Calculated properties

formula; case; functional; remark; result
non-crystalline In–Ga–Zn oxide with [In]:[Ga]:[Zn] = 2:1:3; mean spectrum of 8 random O atoms, pristine, quenched model 5, 1 eV broadening, energies calibrated against the measured ZnO peak; r²SCAN with a full core hole; "not checked against measurements; a learned potential made the glass"; oxygen K-shell absorption cross-section σ at the spectrum's only peak 1.00 Mb
amorphous InZnO_x (In/Zn = 1/1); O atom (neighbours Zn at 1.90 Å (which has 4 O), Zn at 1.98 Å (4 O), Zn at 2.00 Å (4 O), In at 2.13 Å (5 O)), pristine, quenched model 7, 1 eV broadening, energies calibrated against the measured ZnO peak; r²SCAN with half a core hole; "not checked against measurements; a learned potential made the glass"; "absolute height of the 1st of 2 peaks in the oxygen K-edge absorption spectrum 1.29 Mb; X-ray absorption cross-section σ at the 2nd of 2 O K-edge peaks 0.56 Mb"